Calculations on CaPd₅In₇ (Imm2) with r2SCAN yield a product of resistivity and electron mean free path along the least favourable axis of 22.2 ×10⁻¹⁶ Ω m².
Calculations on Rh2PdSn (I4/mmm) with r2SCAN yield a product of resistivity and electron mean free path along the least favourable axis of 9.78 ×10⁻¹⁶ Ω m² and a transport spin polarization P_t of 25 %.
Calculations on MgNiZn (Imma) with r2SCAN yield a product of resistivity and electron mean free path along the least favourable axis of 23.0 ×10⁻¹⁶ Ω m².
With r2SCAN+rVV10, we obtain for Bi₄InTe₇ (P3̄m1) a product of resistivity and electron mean free path along the least favourable axis of 166 ×10⁻¹⁶ Ω m².
Calculations on Eu₂PdAuIn₄ (Amm2) with r2SCAN yield a product of resistivity and electron mean free path along the least favourable axis of 21.4 ×10⁻¹⁶ Ω m² and a transport spin polarization P_t of -23 %.
Calculations on Y₃Pd₃Ga (C2/m) with r2SCAN yield a product of resistivity and electron mean free path along the least favourable axis of 35.8 ×10⁻¹⁶ Ω m².
Calculations on Co₄Ga (I4/m) with r2SCAN yield a product of resistivity and electron mean free path along the least favourable axis of 9.45 ×10⁻¹⁶ Ω m² and a transport spin polarization P_t of 77 %.
Calculations on Sr₆PtAu₅ (Cmmm) with r2SCAN yield a product of resistivity and electron mean free path along the least favourable axis of 12.9 ×10⁻¹⁶ Ω m².
Calculations on PaPt₂Zn (R3̄m) with r2SCAN yield a product of resistivity and electron mean free path along the least favourable axis of 17.4 ×10⁻¹⁶ Ω m².
With r2SCAN, we obtain for Ca₂Mg₅Ag₅ (Pmmm) a product of resistivity and electron mean free path along the least favourable axis of 15.1 ×10⁻¹⁶ Ω m².
Calculations on Ag₄Al₃ (Cm) with r2SCAN yield a product of resistivity and electron mean free path along the least favourable axis of 15.4 ×10⁻¹⁶ Ω m².
With r2SCAN, we obtain for Ti₂PdAuAl₂ (P6̄m2) a product of resistivity and electron mean free path along the least favourable axis of 22.3 ×10⁻¹⁶ Ω m² and a transport spin polarization P_t of -42 %.
With r2SCAN, we obtain for Mg₅NiRh₄ (P4/mmm) a product of resistivity and electron mean free path along the least favourable axis of 18.4 ×10⁻¹⁶ Ω m².
Calculations on Au₂In₃Ga (P4̄m2) with r2SCAN yield a product of resistivity and electron mean free path along the least favourable axis of 12.6 ×10⁻¹⁶ Ω m².
Calculations on Ca8Rh2In (C2) with r2SCAN yield a product of resistivity and electron mean free path along the least favourable axis of 44.8 ×10⁻¹⁶ Ω m².
With r2SCAN, we obtain for AcCd₅ (P6/mmm) a product of resistivity and electron mean free path along the least favourable axis of 21.9 ×10⁻¹⁶ Ω m².
Calculations on Hf₄ZrRh₅ (P4/mmm) with r2SCAN yield a product of resistivity and electron mean free path along the least favourable axis of 25.1 ×10⁻¹⁶ Ω m².
With r2SCAN, we obtain for LaMg₅Cu₂ (Immm) a product of resistivity and electron mean free path along the least favourable axis of 17.2 ×10⁻¹⁶ Ω m².
Calculations on 1T-niobium ditelluride (P3̄m1) with r2SCAN+rVV10 yield a product of resistivity and electron mean free path along the least favourable axis of 94.0 ×10⁻¹⁶ Ω m².
Calculations on MnCoAlB2 (Amm2) with r2SCAN yield a product of resistivity and electron mean free path along the least favourable axis of 22.3 ×10⁻¹⁶ Ω m².
With r2SCAN, we obtain for Y₂IrPtIn₄ (Amm2) a product of resistivity and electron mean free path along the least favourable axis of 17.9 ×10⁻¹⁶ Ω m².
With r2SCAN+rVV10, we obtain for Tl5Sn3Br12 (P-62m) a product of resistivity and electron mean free path along the least favourable axis of 286 ×10⁻¹⁶ Ω m².
Calculations on La₂InSn₈ (P4/mmm) with r2SCAN yield a product of resistivity and electron mean free path along the least favourable axis of 22.6 ×10⁻¹⁶ Ω m².
Calculations on Mg₂Pd₃Bi₂ (R3m) with r2SCAN yield a product of resistivity and electron mean free path along the least favourable axis of 15.2 ×10⁻¹⁶ Ω m².
With r2SCAN, we obtain for CrNi₁₅Ge₄ (P4/mmm) a product of resistivity and electron mean free path along the least favourable axis of 50.4 ×10⁻¹⁶ Ω m² and a transport spin polarization P_t of 12 %.
Calculations on CrAmS₃ (Pnma) with r2SCAN yield a product of resistivity and electron mean free path along the least favourable axis of 92.1 ×10⁻¹⁶ Ω m² and a transport spin polarization P_t of 71 %.
With r2SCAN, we obtain for MoAl₅ (P321) a product of resistivity and electron mean free path along the least favourable axis of 54.8 ×10⁻¹⁶ Ω m².
With r2SCAN, we obtain for Cr₄GeSiC₂ (P6̄m2) a product of resistivity and electron mean free path along the least favourable axis of 22.7 ×10⁻¹⁶ Ω m² and a transport spin polarization P_t of -31 %.
With r2SCAN, we obtain for PdAg (I4₁/amd) a product of resistivity and electron mean free path along the least favourable axis of 17.6 ×10⁻¹⁶ Ω m².
Calculations on DyNi₄As₂ (P4₂/mnm) with r2SCAN yield a product of resistivity and electron mean free path along the least favourable axis of 22.4 ×10⁻¹⁶ Ω m².
With r2SCAN, we obtain for Fe₂NiPd₉ (P4/mmm) a product of resistivity and electron mean free path along the least favourable axis of 13.6 ×10⁻¹⁶ Ω m² and a transport spin polarization P_t of 58 %.
Calculations on Ba4CaAl5Sn (P-6m2) with r2SCAN yield a product of resistivity and electron mean free path along the least favourable axis of 88.0 ×10⁻¹⁶ Ω m².